Calculated properties

Crystal	Symmetry	System	Theory	Remark	Result
Pd₂In (010) surface	Pnma	6.3 Å film	r²SCAN	-	electronic density of states near the Fermi level (within about 0.2 eV) 0.431 states/eV per atom
Mg₄PtPdGe₂	P6̄m2	-	r2SCAN+SOC	-	electronic density of states near the Fermi level (within about 0.2 eV) 0.221 states/eV per atom
NbMo (001) surface	Fd3̄m	12.8 Å film	r²SCAN	-	electronic density of states near the Fermi level (within about 0.2 eV) 0.967 states/eV per atom
MoRu₂Co (112̄0) surface	P6̄m2	4.0 Å film	PBEsol	-	electronic density of states near the Fermi level (within about 0.2 eV) 1.165 states/eV per atom; degree of spin polarisation around EF -24.05 %; maximum local spin moment 1.682 μB
NiAuIn2	P-3m1	(11-20) surface, 4.2 Å film	HSE06	-	electronic density of states near the Fermi level (within about 0.2 eV) 0.436 states/eV per atom
ScPd₂Sn	-	(101̄0) thin film, about 12 Å thick (on the ordered crystal's own axes)	HSE06	-	electronic density of states near the Fermi level (within about 0.2 eV) 0.374 states/eV per atom
MgScRhZn (110) surface	F4̄3m	6.8 Å film	PBEsol	-	electronic density of states near the Fermi level (within about 0.2 eV) 0.753 states/eV per atom
Nb5Mo4	P-3m1	-	PBEsol	-	electronic density of states near the Fermi level (within about 0.2 eV) 0.602 states/eV per atom; VRH shear modulus G 83.08 GPa; polycrystalline Young's modulus (Hill) 221.9 GPa; νH 0.336; polycrystalline longitudinal elastic wave velocity vl 5.936 km s⁻¹; polycrystalline transverse sound velocity 2.951 km s⁻¹
Cu2STe	I-42d	(110) surface, 3.9 Å film	PBEsol	-	electronic density of states near the Fermi level (within about 0.2 eV) 0.946 states/eV per atom
Ru₂IrSi₃	P4/mmm	-	HSE06	-	electronic density of states near the Fermi level (within about 0.2 eV) 0.311 states/eV per atom
Ni₄Cu₃Zn (100) surface	I4/mmm	5.9 Å film	r2SCAN+rVV10	doubtful	electronic density of states near the Fermi level (within about 0.2 eV) 1.387 states/eV per atom
Cu₇GaSi₂	I4/mmm	-	HSE06	-	electronic density of states near the Fermi level (within about 0.2 eV) 0.227 states/eV per atom